Computed values

r2SCAN+rVV10 run on potassium thallium zirconium bromide KTlZrBr6 in P-31c, trigonal finished: average atomic basin volume of potassium from Bader analysis = 22.4 Å³, average atomic basin volume of thallium from Bader analysis = 33.5 Å³, average atomic basin volume of zirconium from Bader analysis = 12.7 Å³, average atomic basin volume of bromine from Bader analysis = 41.0 Å³